Simulation summary

We ran DFT-r2SCAN on silver on the magnesium site (AgMg) in HgCd<sub>2</sub>MgSe<sub>4</sub> (space group I-42m) (1-in-4 replacement) and found that its energy of substitution is 3.33 eV.